- HfPd5Al2 (No. 139): r2SCAN magnetic moment per atom 0.00 μB/atom
- NaBi2 (No. 191): r²SCAN+rVV10 magnetic moment per atom 0.00 μB/atom
- pyrochlore Y2Ti2O7: HSEsol magnetic moment per atom 0.00 μB/atom
- In2GeTe (No. 122): r²SCAN+rVV10 magnetic moment per atom 0.00 μB/atom
- MgCdZnAs2 (No. 156): r2SCAN magnetic moment per atom 0.00 μB/atom
- PtSn2Se6 (R-3): HSE06+D3 magnetic moment per atom 0.00 μB/atom
- BaCu2O4 (I41/a): r²SCANh magnetic moment per atom 0.00 μB/atom
- NaPd3Pb5 (No. 191): r2SCAN magnetic moment per atom 0.00 μB/atom